Simulation summary

According to ωB97X-D3(BJ), gaseous Zn(SH)2⁻ (doublet, anion of: bis(sulfanyl)zinc) has a Zn-S distance (center to ligand) of 2.313 Å and a S-Zn-S angle of 115 degrees.